When La2Rh3PdSn2 (P3m1) is calculated with r2SCAN, the La 5d orbital occupancy per atom is 2.0, the band center ε_5d − EF of occupied La states is -2.45 eV, the La 4f orbital occupancy per atom is 0.2, the band center ε_4f − EF of occupied La states is -1.88 eV, the Rh 4d orbital occupancy per atom is 8.4 and the band center ε_4d − EF of occupied Rh states is -2.17 eV.

We ran r2SCAN on magnesium tellurite (MgTeO3) (Pnma) and found that its Te 5s orbital occupancy per atom is 1.4, its centre of gravity of the occupied Te 5s states with respect to the top of the valence band is -7.96 eV, its Te 5p orbital occupancy per atom is 1.9, its centre of gravity of the occupied Te 5p states with respect to the top of the valence band is -4.65 eV, its O 2p orbital occupancy per atom is 5.2 and its centre of gravity of the occupied O 2p states with respect to the top of the valence band is -3.10 eV.